Simulation summary

| Compound | Space group | Functional | Remark | Result |
|---|---|---|---|---|
| Ti8Mo4NiRh3 | Pm-3m | GGA-PBEsol | - | density of electronic states g(E) within roughly 0.4 eV on either side of the Fermi level 0.729 states/eV per atom; enthalpy of mixing ΔH_mix from the Fm-3m end members Ti2MoNi and Ti2MoRh -3.917 meV atom⁻¹ |
| Mg2CdHgZn4Te8 | No. 38 | r2SCAN meta-GGA | - | volume 31.4 Å³ per atom |
| V-Cr-Pt compound VCrPt2 | No. 123 | r2SCAN meta-GGA | doubtful | net magnetization 0.33 μB per atom |
| Ti2Mn2NiRuAl2 | No. 115 | PBEsol+DMFT | - | largest long-lived d-shell local moment in the paramagnetic state 2.556 Bohr magnetons; largest unscreened (instantaneous) d-shell local moment 2.938 Bohr magnetons |